* ZnIn₃SbTe₄ (No. 1): HSE06 volume 35 Å³/atom
* sinoite (disilicon dinitride oxide), under uniaxial strain of -1% in the [001] direction: PBEsol lowest optical phonon at the zone centre (negative if imaginary) 183.9 cm⁻¹, mean lattice thermal conductivity at 300 K 76.99 W/(m K), mean lattice thermal conductivity at 300 K with a single isotope of each element 78.14 W/(m K)
* BaSWO₆ (No. 143): HSE06 calculated smallest direct gap 4.666 eV
* CaYAg₂Ge₂ (No. 164): PET-OMat-S (machine-learned potential) lowest optical phonon at the zone centre (negative if imaginary) -43.24 cm⁻¹
* Ca₂PoTe (No. 123): r2SCAN static dielectric constant 12
* BaCu₂HfS₄ (No. 23), under uniaxial strain of +2.4% in the [100] direction, other dimensions fixed: DD-RSH-CAM calculated smallest direct gap 3.206 eV
* Cs2AgPBr6 (Fm-3m): SevenNet-l3i5 (machine-learned potential) bulk modulus 24 GPa
* MoCuAl (No. 74): r2SCAN volume 13 Å³/atom
* ZnRhCuSi (No. 216): r²SCAN-L formation energy -0.1 eV/atom
* PbGe₂Si₇ (No. 160): LDA density of states within about 0.2 eV of the Fermi level 0.111 states/eV per atom
* La3P2S (P-3m1): HSE06 density of states within about 0.2 eV of the Fermi level 0.260 states/eV per atom
* ordered ZrS₁.₅Te₀.₅ (No. 31): rev-vdW-DF2 calculated band gap 0.0 eV